DFT results

We ran RPBE on Cr solute atom at the [1-10]-axis Σ11 symmetric tilt CSL boundary on the (113) plane of fcc Rh (areal solute density 1/0.84 nm⁻²) (remark: the same calculation in r2SCAN missed its lab check) and found that its segregation energy from a substitutional site in bulk Rh (negative if bound) (most stable site) is -0.02 eV.
We ran r2SCAN on an O atom (bonded to 3 In; 2.41 Å from the defect) at interstitial H (charge +1; as a hydroxyl; nearest metals In at 2.6 Å, In at 2.6 Å, In at 2.9 Å, In at 3.4 Å and In at 3.5 Å) in amorphous In-Zn oxide (In:Zn = 2:1) (remark: such values missed their lab check; a learned potential made the glass; the sign means little, as η is near 1) and found that its quadrupole coupling C_Q of ¹⁷O is 4.56 MHz and its field-gradient asymmetry η is 0.95.
We ran r2SCAN on V_Si near the SiO$_2$/Si(001) interface, model 3 (2.1 Å into Si from interface 1, 4-fold Si-coordinated site) (remark: one site in one model; the defect moves or rebonds away from this site; includes a wider rearrangement of the stack; its rebonding leaves an atom further out short of a bond; the same calculation in HSE06 missed its lab check) and found that its effective correlation energy U (charge +1) is 0.39 eV, its effective correlation energy U (charge 0) is 0.27 eV and its effective correlation energy U (charge -1) is 0.74 eV.
When vacant O site near the boundary between non-crystalline HfO$_2$ and non-crystalline Al$_2$O$_3$ (site with 1 Al and 2 Hf neighbors in amorphous Al$_2$O$_3$, 0.1 Å away from interface 1) is calculated with HISS (remark: one site in one model; the same calculation in HSE06 missed its lab check), the effective correlation energy U (charge -1) is 0.78 eV.
We ran r2SCAN molecular dynamics on one impact of a neutral 25 eV Ar atom on single layer of WSe$_2$ (impacting along the normal, in-plane distances 1.12 Å from the uppermost Se and 1.16 Å from W 1.7 Å below the top, at 0 K) (remark: not checked against measurements; one trajectory, not a mean) and found that its kinetic energy of the reflected Ar is 6.18 eV, its share of its energy that the reflected Ar keeps is 24.7 %, its exit angle of the reflected Ar (from the normal) is 15 degrees and its scattering angle of the reflected Ar (from its incident direction) is 165 degrees.
When an O atom (bonded to 1 In, 1 Ga and 2 Zn; 2.60 Å from the defect) at interstitial H (charge +1; as a hydroxyl; nearest metals Ga at 2.4 Å, Zn at 2.6 Å, Zn at 2.7 Å, In at 2.7 Å and Ga at 3.0 Å) in amorphous indium gallium zinc oxide with an atomic ratio of In:Ga:Zn = 2:1:3 is calculated with HSE06 on r2SCAN geometries (remark: such values missed their lab check; a learned potential made the glass; the sign means little, as η is near 1), the quadrupole coupling C_Q of ¹⁷O is -1.96 MHz.
When the reaction O-H* + WF6 → O-WF5* + HF (first ligand exchange) on hydroxylated wurtzite ZnO (10-10) with terminal OH, bridging OH and H$_2$O densities of 3.0, 3.0 and 3.0 nm⁻² respectively (slab model with a 1.34 nm² lateral cell) is calculated with transition-state theory on r2SCAN+rVV10 (remark: this method missed its lab check on barriers; other bonds change too), the log10 of the rate constant of crossing the barrier in s⁻¹ (from the adsorbed state, 100 °C) is -2.3, the log10 of the rate constant of crossing the barrier in s⁻¹ (from the adsorbed state, 200 °C) is 0.9, the log10 of the rate constant of crossing the barrier in s⁻¹ (from the adsorbed state, 300 °C) is 3.0 and the log10 of the rate constant of crossing the barrier in s⁻¹ (from the adsorbed state, 400 °C) is 4.5.
When Al(C$_2$H$_5$)F$_2$ adsorbed on the Al/Ru-terminated RuAl(110) surface is calculated with rev-vdW-DF2 (remark: this method missed its lab check on binding energies), the harmonic free energy of adsorption at 10 Pa (200 °C) is -0.44 eV, the harmonic free energy of adsorption at 10 Pa (300 °C) is -0.15 eV and the harmonic free energy of adsorption at 10 Pa (400 °C) is 0.14 eV.